We ran optB88-vdW on In3AlO6 in R3 and found that its calculated largest energy gap near the Fermi level is 1.775 eV and its calculated energy of the lowest unoccupied state relative to the highest occupied state is 1.775 eV.
We ran PBEsol on ZrSnH3 in Cmcm and found that its electronic density of states near the Fermi level (within about 0.4 eV) is 0.198 states/eV per atom.
When neutral Li_Fe in Li3FeN2 (lithium iron nitride) in C2/c (24-atom cell, from the pure elements) is calculated with MACE-MPA-0 (machine-learned potential), the E_f is -0.46 eV.
When rock-salt TiN in Fm-3m is calculated with revPBE, the electronic density of states near the Fermi level (within about 0.2 eV) is 0.435 states/eV per atom and the mean Fermi velocity ⟨vF⟩ is 6.890 10⁵ m/s.
We ran r2SCAN on P_As in chalcopyrite magnesium silicon arsenide (1 in 16) and found that its energy of substitution is -0.17 eV.
When a (110)-oriented surface of TaNb in Pm-3m (11.6 Å film) is calculated with RPBE, the electron work function is 4.68 eV.
When a (0001)-oriented surface of Rb3Bi in P6_3/mmc (5.8 Å film) is calculated with optB86b-vdW, the ionization energy is 2.34 eV.
When a (110)-oriented surface of tetragonal lanthanum dicarbide in I4/mmm (11.0 Å film) is calculated with r2SCAN, the electron work function is 2.22 eV.
When AuCuSn2 in P-6m2 is calculated with r2SCAN, the electronic density of states near the Fermi level (within about 0.2 eV) is 0.328 states/eV per atom.
When a (001)-oriented surface of S (sulfur) in Pm-3m (10.2 Å film) is calculated with PBEsol (remark: doubtful: the cells may differ in a second way, such as a distortion that only some of them made, so their differences needn't come from the stated change), the mean nearest-neighbor separation is 2.394 Å, the vertical distance between the film's topmost and bottommost nuclei is 7.552 Å and the shortest interatomic distance is 2.250 Å.
When a (111) film of Fe3Ga (about 8 Å thick, with Pt for the outermost Fe) is calculated with LDA, the electronic density of states near the Fermi level (within about 0.2 eV) is 0.778 states/eV per atom, the electron spin polarization in an energy window around EF is -41.26 % and the largest local magnetic moment (spin contribution) is 2.566 Bohr magnetons.
We ran PBEsol on In substituting for Au in Au2Cu in P-3m1 (1 in 18) and found that its a-axis length is 2.858 Å, its c-axis length is 6.567 Å, its average of the 12 shortest interatomic distances from the doping site is 2.830 Å and its ΔV_atom/V_atom is 0.886 %.
When Sr2ZrRuO6 in I4/m is calculated with PBE, the electronic density of states near the Fermi level (within about 0.4 eV) is 0.282 states/eV per atom, the electron spin polarization in an energy window around EF is -68.40 % and the largest local magnetic moment (spin contribution) is 1.387 Bohr magnetons.
When Li2PdO2 in Immm is calculated with PBE, the heat of formation is -1.39 eV/atom.
We ran PBEsol on C substituting for N (next to 1 Al and 3 Ga) in Ga3AlN3P in P3m1 (1 in 12) and found that its energy of substitution is 1.96 eV.
When the (110) surface of chalcopyrite BeSiN2 in I-42d (7.2 Å film) is calculated with SevenNet-0 (machine-learned potential), the specific surface energy is 2.23 J/m².
When a (100)-oriented surface of t-hafnia (5.4 Å film) is calculated with rVV10, the conduction band minimum below the vacuum level is 2.55 eV. As measured, HfO2 (phase not stated) has an electron affinity of 2.7 eV.
We ran LDA on a (110)-oriented surface of chalcopyrite zinc germanium arsenide (5.9 Å film) and found that its electron work function is 5.20 eV.
We ran PBE on a (11-20)-oriented surface of SnGe2S3 in P3m1 (7.7 Å film) and found that its ionization energy is 4.70 eV.
We ran r2SCAN on the (10-10) surface of Cu2InAlO4 in P-3m1 (8.0 Å film) and found that its ionization energy is 4.82 eV.
We ran PBEsol on B6AlInP4As4 in P1 and found that its volume per atom is 14.9 Å³/atom.
When Al6PAs2Sb3 in Pm is calculated with PBE, the average distance d_avg from Al to the 4 nearest atoms is 2.576 Å.
When InAlGa2O6 in R3 is calculated with SevenNet-l3i5 (machine-learned potential), the second-order elastic constant C44 is 69.71 GPa, the highest phonon frequency at q = 0 for the cell used in the calculation is 647.3 cm^-1, the enthalpy of mixing ΔH_mix from the R3 end members InGa3O6 and InAl3O6 is -0.226 meV/atom, the Poisson's ratio from the Hill-averaged bulk and shear moduli is 0.310, the vL (polycrystal) is 7.029 km/s and the polycrystalline transverse sound velocity is 3.686 km/s.
When a (10-10)-oriented surface of wurtzite aluminum nitride in P6_3mc (8.1 Å film) is calculated with PET-MAD-S 1.6 (machine-learned potential), the specific surface energy is 2.35 J/m².